Calculated properties

| compound | symmetry | system | method | average volume per atom [Å3/atom] |
|---|---|---|---|---|
| GeSi3C3Sn | C2 | +4.5% isotropic strain within the (001) plane | PET-OMAD-S (machine-learned potential) | 14.6 |